Calculated properties

Within DFT-PBEsol, the point defect Zn_Pd in BaPd₂P [I4₁/amd] (1 in 16) is found to have a density of states within about 0.4 eV of the Fermi level of 0.323 states/eV per atom.
Within optB88-vdW, IrPt₂Al₃ [I4/mmm] is found to have a density of states within about 0.4 eV of the Fermi level of 0.233 states/eV per atom.